Calculated properties

We ran HSE06 on an interstitial O2 molecule in a-InGaZnO of composition In:Ga:Zn = 3:1:2 (located by a void, where at net charge 0 it sits as triplet molecular O2, one end forming a 2.45 Å Zn–O bond and the other O free of metal bonds) (remark: a learned potential made the glass; not checked against measurements, and a related check on crystals missed; one site in one model; includes a lasting rearrangement of the glass) and found that its effective correlation energy U is -0.03 eV.
When oxygen vacancy (V_O) close to the interface between amorphous Al2O3 and amorphous SiO2 (3-coordinated site (all Al) in amorphous Al2O3, 2.6 Å away from interface 1) is calculated with TASK (remark: one site in one model; the same calculation in HSE06 missed its lab check), the Hubbard U of the defect level, U_eff, with q = 0 as the middle charge state is 1.95 eV.
When an O vacancy near the interface of SiO2 on Si(110) (4.7 Å into the amorphous SiO2 from interface 2, at a site bonded to 2 Si) is calculated with r2SCAN (remark: one site in one model; the same calculation in HSE06 missed its lab check), the Hubbard U of the defect level, U_eff, with q = +1 as the middle charge state is -2.84 eV.
We ran DD-PBE0 on an interstitial O2 molecule in a-InGaZnO of composition In:Ga:Zn = 2:3:1 (site next to a void, relaxing at q = 0 to triplet O2 with no O–metal bonds) (remark: a learned potential made the glass; not checked against measurements, and a related check on crystals missed; one site in one model; includes a lasting rearrangement of the glass) and found that its effective correlation energy U is -0.03 eV.
We ran DD-PBE0 on an interstitial O2 molecule in amorphous In-Ga-Zn oxide (In:Ga:Zn = 1:3:6) (at a site beside a void where it rests at charge 0 as a triplet O2 molecule, with O bonded to no metal, and O bonded to no metal) (remark: a learned potential made the glass; not checked against measurements, and a related check on crystals missed; one site in one model) and found that its effective correlation energy U is 0.03 eV.
We ran HISS on an H interstitial near where pseudomorphic Al0.25Ga0.75N meets the (0001) face of GaN (0.1 Å into the Al0.25Ga0.75N from interface 2, the N face, (000-1), of GaN against Al0.25Ga0.75N, bonded to 1 Ga + 1 N at charge +1, bonded to 1 Al + 2 Ga at charge -1) (remark: one site in one model; the same calculation in HSE06 missed its lab check) and found that its Hubbard U of the defect level, U_eff, with q = 0 as the middle charge state is -1.94 eV.
We ran r2SCAN on an O vacancy near the interface of SiO2 on Si3N4 (1.5 Å into the amorphous SiO2 from interface 1, at a site bonded to 2 Si) (remark: one site in one model; includes a wider rearrangement of the stack; the carrier is trapped on other atoms nearby; not converged with the cell's size; the same calculation in HSE06 missed its lab check) and found that its Hubbard U of the defect level, U_eff, with q = +1 as the middle charge state is -1.84 eV.
We ran HISS on substitutional N at the O site in a-InGaZnO with In:Ga:Zn = 2:1:3 (at an O site originally bonded to Ga at 1.86 Å, Zn at 1.95 Å, Ga at 1.95 Å) (remark: a learned potential made the glass; not checked against measurements, and a related check on crystals missed; a single hole may be bound too weakly; one site in one model) and found that its effective correlation energy U is -0.48 eV.
We ran HSE06 (relaxed in HSE06) on interstitial O in amorphous In-Zn oxide (In:Zn = 1:2) (mean over sites) (remark: a learned potential made the glass; not checked against measurements, and a related check on crystals missed) and found that its effective correlation energy U is -0.88 eV.
When a Si DB with three Si nearest neighbours near the interface of Si(001)/SiO2/Hf0.5Zr0.5O2 (0.6 Å beneath the top (001) surface of Si in contact with SiO2, interface 1) is calculated with TASK (remark: one site in one model; the same calculation in HSE06 failed its lab check), the Hubbard U of the defect level, U_eff, with q = 0 as the middle charge state is 0.84 eV.
When self-trapped holes (a peroxide at charge +2) in amorphous InGaZnO4 of low density (5.53 g/cm³) (on atoms within a few Å of an O site at the top of the valence band, originally bonded to Ga at 1.83 Å, Zn at 1.90 Å, Zn at 1.91 Å) is calculated with HSE06 (remark: a learned potential made the glass; not checked against measurements, and a related check on crystals missed; a single hole may be bound too weakly; one site in one model), the effective correlation energy U is -0.30 eV.
When interstitial H near the a-Al2O3/a-In3GaZn2O8 interface (2.8 Å from interface 1 in a-In3GaZn2O8, bonded to 1 O for q = +1 and to 1 In + 1 Zn for q = -1) is calculated with TASK (remark: one site in one model; its depth differs with its charge; the same calculation in HSE06 missed its lab check), the Hubbard U of the defect level, U_eff, with q = 0 as the middle charge state is -3.88 eV.